First-principles data

r²SCAN+rVV10 gives Rh(001) on KCl(001) (rock salt structure) an equilibrium interface separation d<sub>eq</sub> of 2.20 angstrom.

r²SCAN+rVV10 predicts that the fcc Cu(100)/tetragonal Ba<sub>2</sub>OTe(001) interface (remark: this method failed a lab check: work of separation) has a work of separation per unit area of 0.793 J m⁻².

r²SCAN+rVV10 predicts that the orthorhombic SrHfO<sub>3</sub>(010)/orthorhombic PdSe<sub>2</sub>(001) interface has a work of separation per unit area of 0.635 J m⁻², a shortest film–substrate distance of 2.93 angstrom and an interfacial dipole of 0.304 eV.

r²SCAN+rVV10 with HSE06 band edges predicts that a tetragonal CoPt(100)/cubic PbTe(110) Schottky contact, coincidence cell 2 (remark: this method failed a lab check: a barrier's change between two metals on one substrate) has a Schottky barrier Φ<sub>p</sub> of 0.580 eV.

HSE06 with spin-orbit coupling where it matters, averaged at 300 K, over all directions gives ordered CdTe<sub>0.25</sub>S<sub>0.75</sub> (P-43m, #215) an average hole effective mass (HSE06) of 0.81 m_0.

r²SCAN+rVV10 gives P63/mcm Zr5Al3C(10-10) on F-43m InP(110) a shortest film–substrate distance of 2.44 angstrom and an interfacial dipole of 0.330 eV.

r²SCAN+rVV10 with HSE06 band edges gives Cmcm InVO4(010) on I-42d CdSnP2(101) a valence band lineup (InVO<sub>4</sub> measured from CdSnP<sub>2</sub>) of -2.82 eV and a conduction band lineup (InVO<sub>4</sub> measured from CdSnP<sub>2</sub>) of 0.631 eV.

a dielectric-dependent hybrid + SOC predicts that LaScO3/BaZrO3 on La0.5Y0.5LuO3(001) has a valence band lineup (LaScO<sub>3</sub> measured from BaZrO<sub>3</sub>) of 0.379 eV, a theoretical bandgap of LaScO<sub>3</sub> of 6.06 eV and a theoretical bandgap of BaZrO<sub>3</sub> of 5.27 eV.

r²SCAN+rVV10 with HSE06 band edges predicts that an orthorhombic Ag<sub>3</sub>Sn(100)/cubic InSb(110) Schottky contact (remark: this method failed a lab check: a barrier's change between two metals on one substrate) has a Schottky barrier Φ<sub>n</sub> of -0.167 eV and a Schottky barrier Φ<sub>p</sub> of 0.256 eV.

r²SCAN+rVV10 predicts that the cubic ScAs(100)/hexagonal Ti(10-11) interface has a work of separation per unit area of 2.91 J m⁻², a shortest film–substrate distance of 2.65 angstrom and a contact potential difference Φ(ScAs) − Φ(Ti) of 0.263 eV.

r²SCAN+rVV10 gives the monoclinic CuAl(001)/tetragonal BaHfN<sub>2</sub>(001) interface (remark: this method failed a lab check: work of separation) a work of separation per unit area of 1.43 J m⁻².

r²SCAN+rVV10 predicts that the face-centered cubic Pt(111)/trigonal Pr<sub>2</sub>O<sub>2</sub>S(01-11) interface, coincidence cell 2 (remark: this method failed a lab check: work of separation) has a work of separation per unit area of 1.55 J m⁻².